DFT results

We ran GGA-PBEsol on Rb4CdAsP [R3m] (with the lattice vectors of K4CdAsP) and found that its lowest zone-centre optic mode frequency (negative when imaginary) is 34.60 1/cm.
When CuZnO2 [P-4m2] is calculated with GGA-PBEsol, the density is 5.831 g cm⁻³, the average nearest-neighbor distance is 1.953 angstrom, the length of lattice vector a is 3.137 angstrom, the unit-cell parameter c is 4.657 angstrom and the ⟨d⟩ from the Cu site to its 4 NNs is 1.953 angstrom.
When GeSe2 [I-42d] (under uniaxial strain of +3% in the [001] direction) is calculated with PET-OMat-S (machine-learned potential), the average volume per atom is 29.9 Å3/atom.
We ran GGA-PBE on SnSiO3 [P2/c] and found that its electron band mass is 0.36 m0.
We ran r²SCAN on PbTiCSn [Pmm2] and found that its DOS within ~0.2 eV of EF is 0.554 states/eV per atom.
In experiments on unstrained SiO2 (amorphous), the static permittivity is 3.75 (300 K). We ran GGA-PBE on orthorhombic tridymite (SiO2) [C222_1] (-2.4% biaxial strain parallel to (001)) and found that its static dielectric constant is 4.0.
When La2CdMoO6 [R-3] is calculated with GGA-PBEsol, the DOS within ~0.2 eV of EF is 0.389 states/eV per atom, the near-EF spin polarization is 99.97 % and the largest local spin magnetic moment μ_spin is 0.936 μ_B.
When ordered Hf0.75Zr0.25O2 [P-42m] is calculated with PET-OMAD-S (machine-learned potential), the average volume per atom is 10.9 Å3/atom.
We ran GGA-PBEsol on ordered Si0.5Sn0.5 [P6_3mc] (remark: doubtful: it includes the strain energy of another functional's geometry) and found that its ΔE relative to P-3m1 is -81.62 meV/atom.
When Li4Mg2PbSn [R-3m] (under uniaxial strain of -3% in the [0001] direction) is calculated with GGA-PBE, the DOS within ~0.2 eV of EF is 0.223 states/eV per atom, the strain energy per atom is 5.782 meV/atom and the axial stress under uniaxial loading (tensile positive) is -3.133 GPa.
When CoNi3Si2 [Pmc2_1] is calculated with SevenNet-0 (machine-learned potential), the G_Hill is 50.23 GPa, the Young's modulus (Voigt–Reuss–Hill average) is 137.8 GPa, the Poisson's ratio (Voigt–Reuss–Hill average) is 0.372, the isotropic aggregate VP is 5.766 km s⁻¹, the vt (polycrystal) is 2.606 km s⁻¹ and the Debye temperature from elastic constants is 394.7 K.
We ran vdW-DF-cx on AsSbI6 [R3] and found that its electron band mass is 0.56 m0.
We ran r²SCAN on Sn2CGe [P-4m2] (remark: without LO-TO splitting) and found that its highest optical phonon frequency at Γ is 479 1/cm.
We ran PET-OMAD-S+D3(BJ) (machine-learned potential) on RbCa2AsSe [I-4m2] and found that its average volume per atom is 38.2 Å3/atom.
When HfSiC2 [P3m1] (under uniaxial strain of +2% in the [0001] direction) is calculated with MACE-MPA-0 (machine-learned potential) (remark: doubtful: it relaxed to a cell whose proportions differ from the given one's by over 8%), the average volume per atom is 13.1 Å3/atom.
When AlB3Sb4 [C2/m] is calculated with rVV10, the DOS within ~0.4 eV of EF is 0.109 states/eV per atom.
When HfZr2TiO8 [P-4m2] (pressure: 16 GPa) is calculated with GGA-PBEsol, the theoretical bandgap is 2.30 eV.
We ran SCAN on EuSiSb2 [P3m1] (remark: doubtful) and found that its DOS within ~0.2 eV of EF is 0.675 states/eV per atom and its near-EF spin polarization is 38.30 %.
Measurements on HfSe2 (phase not stated) find a band gap of 1.13 eV (single crystal, 298 K, indirect, E perpendicular to c, optical transmission). We ran LAK on HfSe2 [Pca2_1] and found that its theoretical bandgap is 1.28 eV.
When MnCoPtNi [Pmmm] is calculated with SevenNet-l3i5 (machine-learned potential), the average volume per atom is 12.7 Å3/atom.
When BaCaTi2O6 [Imm2] is calculated with SevenNet-0 (machine-learned potential) (remark: without LO-TO splitting), the highest optical phonon frequency at Γ is 781 1/cm.
We ran GGA-PBEsol on MnZn3 [Pm-3m] (remark: not the ground state) and found that its Debye temperature from elastic constants is 388.4 K.
When TiAsCl [P3m1] (-0.5% biaxial strain parallel to (0001)) is calculated with PET-OMAD-S+D3(BJ) (machine-learned potential), the lowest zone-centre optic mode frequency (negative when imaginary) is 159.5 1/cm.
We ran CHGNet 0.3.0 (machine-learned potential) on tetragonal Ruddlesden-Popper Sr3Hf2O7 [I4/mmm] (under uniaxial strain of -1.2% in the [110] direction) and found that its average volume per atom is 14.9 Å3/atom.
When Ta2Nb4Se15 [Cm] is calculated with r²SCAN (remark: doubtful: the gap is so narrow that the bands may be inverted), the electron band mass is 0.60 m0.
When HfNiSi [F-43m] (+1.5% biaxial strain parallel to (001)) is calculated with GGA-PBEsol (remark: doubtful), the electron band mass is 0.68 m0.
When CsO3Cl [Pnma] (+3.6% biaxial (001) strain at constant perpendicular cell length) is calculated with GGA-PBEsol, the hole effective mass (harmonic mean over directions) is 5.115 m0, the strain energy per atom is 1.946 meV/atom and the mean in-plane normal stress in the tension-positive convention is 0.650 GPa.
When Ba2SnO4 [I4/mmm] is calculated with TASK, the theoretical bandgap is 3.84 eV.
When FeTe2 [P6_3/mmc] is calculated with GGA-PBE, the DOS within ~0.2 eV of EF is 0.709 states/eV per atom, the near-EF spin polarization is -19.82 % and the largest local spin magnetic moment μ_spin is 1.850 μ_B.
We ran GGA-PBEsol on K2TeCl3Br3 [R3m] and found that its lowest zone-centre optic mode frequency (negative when imaginary) is -42.96 1/cm.
When Zn6Se5Te [R3] is calculated with HSEsol, the theoretical direct band gap is 2.354 eV.
We ran r2SCAN+rVV10 on AgCu2Sn [F-43m] and found that its DOS within ~0.2 eV of EF is 0.214 states/eV per atom and its mean Fermi velocity ⟨vF⟩ is 12.61 10⁵ m/s.